- Rb2Cr2O7 (rubidium bichromate) in #15, start: r²SCAN: G0W0@r2SCAN least direct gap by G0W0 from r2SCAN 5.69 eV, excess of the least direct gap over the band gap by G0W0 from r2SCAN 0.00 eV